DFT results

At the PBEsol+D3(BJ) level, ZnInGaTe4 (space group C2, #5) (remark: doubtful: it includes the strain energy of another functional's geometry) shows an energy relative to the composition-weighted average of ZnIn2Te4 and ZnGa2Te4 in their I-4 forms of 0.402 meV atom⁻¹.